Crystal; Space group; System; Theory; Result
In5As3S3; Pmm2; (110)-oriented surface, terminated by half a layer of In, with S beneath; r2SCAN+rVV10; In surface-atom displacement along the outward normal, referenced to the slab center -0.71 angstrom
LaMg3Zn2; C2/m; (311) surface, ending in Zn over Zn and La2Mg6; r2SCAN; Zn surface-atom displacement along the outward normal, referenced to the slab center -0.33 angstrom
GeV4S8; I-4m2; (001)-oriented surface, terminated by 4 S, with 2 V beneath; r2SCAN; S surface-atom displacement along the outward normal, referenced to the slab center 0.05 angstrom
Lu2O2(O2); C2/m; (010)-oriented surface, LuO2-terminated, with LuO2 beneath; r2SCAN; "O surface-atom displacement along the outward normal, referenced to the slab center -0.02 angstrom; Lu surface-atom displacement along the outward normal, referenced to the slab center -0.15 angstrom"
BaSe3; P-421m; (100) surface, ending in Se over BaSe; r2SCAN+rVV10; Se surface-atom displacement along the outward normal, referenced to the slab center 0.05 angstrom
Sc5TiN6; C2/m; (010)-oriented surface, Sc2N2-terminated, with ScTiN2 beneath; r2SCAN; "N surface-atom displacement along the outward normal, referenced to the slab center -0.10 angstrom; Sc surface-atom displacement along the outward normal, referenced to the slab center -0.11 angstrom"
pyrite-type magnesium difluoride; -; (110)-oriented surface, F-terminated, with Mg2F2 beneath; r2SCAN; F surface-atom displacement along the outward normal, referenced to the slab center 0.05 angstrom
Zr5Pb3Sb; P63/mcm; (10-10)-oriented surface, Pb-terminated, with Zr beneath; r2SCAN; Pb surface-atom displacement along the outward normal, referenced to the slab center 0.11 angstrom
C10H8N14Zn; P-1; (010) surface, ending in N (out of 3 N) over N (out of HN2), half a plane of H, HN (out of HN2), 2 N (out of 3 N) and H; r2SCAN+rVV10; N surface-atom displacement along the outward normal, referenced to the slab center 0.00 angstrom
LaZrNi2Ge2; P-3m1; (0001) surface, ending in half a plane of La over Ge; r2SCAN; La surface-atom displacement along the outward normal, referenced to the slab center -0.29 angstrom
α-Ba2ZrF8; -; (001)-oriented surface, terminated by 2 F, with F beneath; r2SCAN; F surface-atom displacement along the outward normal, referenced to the slab center -0.10 angstrom
CaSiN2 (calcium silicon nitride); Pbca; (001)-oriented surface, N-terminated, with CaSi, N, N, CaSi, N, N and CaSi beneath; r2SCAN; N surface-atom displacement along the outward normal, referenced to the slab center -0.06 angstrom